Calculated properties

According to PET-OMAD-S (machine-learned potential), trigonal Nb₄TaCN₄ (space group P3m1) (+2.25% shear strain between [11-20] and [0001]) has an energy relative to the unstrained cell of 2.972 meV/atom and a shear stress of 3.833 GPa. According to PW91, cubic ReTe₂ (rhenium ditelluride) (space group Pa3̄) (remark: doubtful: it includes the strain energy of another functional's geometry) has an energy relative to the trigonal prismatic (2H) structure of 59.43 meV/atom. At the Stillinger-Weber (force field) level, zinc-blende CdTe (space group F-43m) (+1.6% uniaxial strain along [001], other dimensions held) shows an energy relative to the unstrained cell of 1.207 meV/atom and a uniaxial stress, positive in tension of 0.697 GPa. At the PBE level, trigonal VGaC₂ (space group P3m1) (-1% biaxial strain in the (0001) plane) shows an energy relative to the unstrained cell of 2.522 meV/atom and a mean in-plane stress, positive in tension of -2.763 GPa. According to PBEsol, Ni3Sn2Bi2 (space group Cm) (-3% biaxial strain in the (010) plane, other dimensions held) (remark: doubtful) has an energy relative to the unstrained cell of 26.36 meV/atom. At the r2SCAN level, orthorhombic Al₈TaTi₃ (space group Imm2) shows a volume of 16 Å³ per atom. According to MS2, tetragonal AlAgCo (space group I4mm) has a volume of 13 Å³ per atom. At the r2SCAN level, BaAlGe (space group P-6m2) shows an elastic Debye temperature of 307.6 K.